AlN(101̄0) passivated with one NH₂ group per top-layer Al and one H atom per top-layer N, reaction NH2* + aniline → NHPh* + NH3 (surface group's replacement), calculated in a cell of 0.93 square nanometers; r2SCAN+rVV10; TS partial charge on the reacting H atom (Hirshfeld partitioning) 0.11 e; top of the slab's occupied states referenced to vacuum after the step once any gaseous product has left -4.99 eV; vacuum-referenced LUMO level of the slab after the step and desorption of any gaseous product -1.46 eV; reaction-induced change in the cell's outward surface dipole, with any gaseous byproduct removed, relative to the surface before the step -0.19 e Å